gallium(III) arsenide
functional: a fit to the RPA's screening (on r²SCAN's bands)
screening parameter: 1.20 Å⁻¹

AgAu$_{2}$TaTe$_{4}$ (P3m1, no. 156), (10$\bar{1}$0) surface plane
functional: r²SCAN+rVV10
remark: perhaps lowered by a distortion
surface formation energy: 0.33 J m⁻²

CdCl$_{5}$Tl$_{3}$ (C2/m, no. 12)
functional: r²SCAN+rVV10
modulus of rigidity: 8 GPa
Young modulus: 23 GPa

Ba$_{7}$C$_{36}$Ga$_{6}$ (P$\bar{6}$2m, no. 189)
functional: r²SCAN+rVV10
modulus of rigidity: 64 GPa
Young modulus: 159 GPa